DFT results

Compound & Space group & System & Theory & Remark & Result \\
\hline
Co3Ni2Si10 & I4/mmm & Zn substituting for Si (site 1 of 3), 10% Zn & hybrid DFT (HSE06) & - & N(E) within ~0.4 eV of EF 0.265 states/eV per atom \\
Ta₄CoIr₅Al₆ & I4̄2m, no. 121 & - & DFT-PBEsol & - & heat of formation -0.44 eV per atom \\
Ti₄NbN₄ & I4/m, no. 87 & neutral Ti on the Nb site (Ti_Nb), relative to the pure elements, supercell of 36 atoms & PET-OMat-S (machine-learned potential) & - & ΔEf -0.89 eV \\
Mo₃W₃Al₈ & Amm2, no. 38 & - & MS-PBEl & - & N(E) within ~0.4 eV of EF 0.649 states/eV per atom \\
Ni5AlSe2 & I4/mmm & - & HSE06+D3(BJ) & - & N(E) within ~0.2 eV of EF 0.318 states/eV per atom \\
Fe₃Pt₂Ni₅ & P2/m, no. 10 & - & DFT-PBEsol & - & cell volume per atom 11.7 Å3/atom \\
Fr₂LiInCl₆ & Fm3̄m, no. 225 & Zn-for-In substitution (Zn_In), on 1 of 4 sublattice sites & B3PW91 & - & calculated widest band gap in the vicinity of the Fermi level 3.675 eV; total magnetic moment per cell 1 Bohr magnetons; max. atomic spin moment ms 0.112 Bohr magnetons \\
AuAg₂In(101̄0) & P3̄m1, no. 164 & 13.1 Å thin film & DFT-PBEsol & - & vacuum work function 4.36 eV \\
MgHf₄Zn & P4/mmm, no. 123 & - & DFT-PBEsol & - & heat of formation -0.07 eV per atom \\
Ca₃PtGa₃Sn₂ & P31m, no. 157 & Bi-for-Sn substitution (Bi_Sn), on 1 of 6 sublattice sites & mBEEF & - & N(E) within ~0.4 eV of EF 0.308 states/eV per atom \\
Hf₃PtS₈ & - & neutral missing S atom (v_S) (site 4 of 4) in a sheet, 36-atom simulation cell & hybrid DFT (HSE06) & doubtful & E_vac − E_VBM 6.81 eV \\
Rb₂KMnF₆ & I4/m, no. 87 & neutral missing F atom (v_F) (4-fold site), 30-atom simulation cell & HISS & - & calculated energy separation between the highest filled and lowest empty states 3.231 eV; total magnetic moment per cell 13 Bohr magnetons; max. atomic spin moment ms 4.332 Bohr magnetons \\
HgZn5S3Te3 & P3m1 & In substituting for Zn (site 1 of 5), 1 in 15 & Hartree-Fock & - & calculated widest band gap in the vicinity of the Fermi level 5.466 eV; calculated energy separation between the highest filled and lowest empty states 5.466 eV \\
Sr₂CuP₂O₈(001) & C2/m, no. 12 & 12.6 Å thin film & DFT-PBEsol & not the ground state & max. atomic spin moment ms 0.617 Bohr magnetons \\
TaW6Mo & Cmmm & Pb substituting for Mo, 1 in 4 & DFT-PBEsol & - & N(E) within ~0.4 eV of EF 0.470 states/eV per atom \\
Zr₃C₂O & C2/m, no. 12 & N-for-O substitution (N_O), on 1 of 6 sublattice sites & DFT-PBEsol & - & N(E) within ~0.4 eV of EF 0.258 states/eV per atom \\